Within r2SCAN meta-GGA, BeSiP2 [I-42d] is found to have a centre wavenumber of the strongest Raman band of 347 cm⁻¹, an area % of the strongest Raman peak of 23, a scattering efficiency per unit path length and solid angle of the strongest Raman peak of 840 ×10⁻⁹ per cm per sr, a total Raman scattering efficiency of 3600 ×10⁻⁹ per cm per sr and a mean ε∞ of 8.68.